Computed values

We ran DFT-HSE06 on a neutral Cu-on-Au antisite in triclinic AuCuSn3 (space group P-1) (periodic cell with 30 atoms) and found that its mean density of states in a window of roughly ±0.4 eV centred on EF is 0.367 states/eV per atom.
We ran DFT-PBEsol on substitutional Cd on the Mg site (site 1 of 3) in orthorhombic Mg3Zr2Ga3 (space group Pmmm) (1/12 substitution) and found that its mean density of states in a window of roughly ±0.4 eV centred on EF is 0.346 states/eV per atom.
We ran DFT-HSE06 on substitutional Bi on the Ti site (site 2 of 2) in triclinic Zr4Ti3N7 (space group P-1) (1/6 substitution) and found that its mean density of states in a window of roughly ±0.4 eV centred on EF is 0.281 states/eV per atom.
When a neutral missing Sn atom in monoclinic Y4SnPTe2 (space group P2/m) (periodic cell with 32 atoms) is calculated with DFT-r2SCAN, the mean density of states in a window of roughly ±0.4 eV centred on EF is 0.379 states/eV per atom.